Simulation summary

When a (0001) slab of α-quartz SiO2 (12.7 Å thick) is calculated with PET-OMat-S (machine-learned potential), the surface energy is 2.24 J/m². Experiment gives SiO2 (quartz, P3121) a mean surface energy of 0.78 J/m² (powder).
When a (11-20) slab of trigonal Mg3SSe2 (P3m1) (6.2 Å thick) is calculated with DFT (LDA) (remark: doubtful: it includes the strain energy of another functional's geometry), the surface energy is 0.63 J/m².
We ran DFT-r2SCAN on a (001) slab of rocksalt AlN (8.1 Å thick) (remark: doubtful: it includes the strain energy of another functional's geometry) and found that its surface energy is 1.60 J/m².
When a (001) slab of tetragonal Na4OBr2 (I4/mmm) (21.8 Å thick) is calculated with DFT (LDA), the surface energy is 0.22 J/m².
When a (100) slab of orthorhombic ordered Hf0.5Ti0.5O2 (Pmma) (3.9 Å thick) is calculated with PET-OMat-S+D3(BJ) (machine-learned potential), the surface energy is 0.92 J/m².
We ran DFT-PBE on a (010) slab of orthorhombic ordered Ta0.4Nb0.6N (Amm2) (22.2 Å thick) and found that its surface energy is 3.06 J/m².
When a (100) slab of tetragonal rutile VO2 (4.6 Å thick) is calculated with PBE+U (remark: doubtful: it includes the strain energy of another functional's geometry), the surface energy is 0.65 J/m².
We ran PET-OMAD-S (machine-learned potential) on a (110) slab of tetragonal ordered Hf1.5Ti0.5CN (P4mm) (6.8 Å thick) and found that its surface energy is 1.62 J/m².
We ran PET-OMat-S (machine-learned potential) on the (100) surface of monoclinic InGaO3 (C2/m) (19.1 Å film) and found that its surface energy is 0.39 J/m².
We ran DFT-PBE on a (010) slab of orthorhombic KCdCl3 (Pnma) (8.1 Å thick) and found that its surface energy is 0.16 J/m².
When a (001) slab of tetragonal Zr2N (P42/mnm) (6.5 Å thick) is calculated with DFT-PBE (remark: doubtful: it includes the strain energy of another functional's geometry), the surface energy is 2.17 J/m².
We ran PET-OMat-S (machine-learned potential) on a (010) slab of orthorhombic MgSiN2 (9.7 Å thick) and found that its surface energy is 1.95 J/m².
We ran revTPSS on the (110) surface of BN (F-43m) (5.1 Å film) (remark: doubtful: it includes the strain energy of another functional's geometry) and found that its surface energy is 2.80 J/m².
We ran WC on the (110) surface of Al (Fm-3m) (11.4 Å film) and found that its surface energy is 1.10 J/m². Experimentally, Al (Fm-3m) has a mean surface energy of 1.08 J/m² (polycrystal).
When a (010) slab of orthorhombic NiSi (Pmmn) (6.5 Å thick) is calculated with DFT-PBEsol, the surface energy is 1.92 J/m².
When a (10-11) slab of hexagonal TiCo6Ge6 (P6/mmm) (3.8 Å thick) is calculated with DFT (LDA) (remark: doubtful: it includes the strain energy of another functional's geometry), the surface energy is 1.83 J/m².
When a (11-20) slab of rhombohedral Ba2OS (R-3m) (4.1 Å thick) is calculated with optB86b-vdW (remark: doubtful: it includes the strain energy of another functional's geometry), the surface energy is 0.52 J/m².
We ran DFT (LDA) on a (010) slab of orthorhombic ordered In0.4Ga0.6P0.4As0.6 (Imm2) (8.1 Å thick) (remark: doubtful: it includes the strain energy of another functional's geometry) and found that its surface energy is 0.78 J/m².
When a (10-10) slab of 4H-ZnS (P63mc) (10.0 Å thick) is calculated with Stillinger-Weber (force field), the surface energy is 1.03 J/m².
We ran r2SCAN+rVV10 on a (100) slab of tetragonal TaSiAs (P4/nmm) (8.7 Å thick) (remark: doubtful: it includes the strain energy of another functional's geometry) and found that its surface energy is 2.26 J/m².
When a (001) slab of B1 RbF (11.5 Å thick) is calculated with DFT-PBEsol (remark: doubtful: it includes the strain energy of another functional's geometry), the surface energy is 0.16 J/m².
When a (11-20) slab of rhombohedral ScAlO3 (R3c) (10.2 Å thick) is calculated with DFT-PBE, the surface energy is 1.43 J/m².
We ran rigid-ion Morse (force field) on a (100) slab of tetragonal Sr2TiSnO6 (I4/m) (11.2 Å thick) (remark: doubtful) and found that its surface energy is 1.68 J/m².
We ran SevenNet-0 (machine-learned potential) on the (010) surface of Ti2HfCN2 (Imm2) (4.3 Å film) and found that its surface energy is 1.52 J/m².